DFT results

## O-precovered Ru(0001) (θ = 0.25 ML, hcp hollows, 2×2 structure), tricarbonyl(2,3-dimethylbutadiene)ruthenium adsorbed, 1.01 nm² cell
r2SCAN+rVV10 results
minimum C(molecule)–Ru(surface) distance: 2.17 Å
minimum O(molecule)–Ru(surface) distance: 2.14 Å
max. Δd/d$_0$ of the molecule's C-O bonds on adsorption: 8 %
net molecular charge in the adsorbed state (Bader partitioning): -1.21 e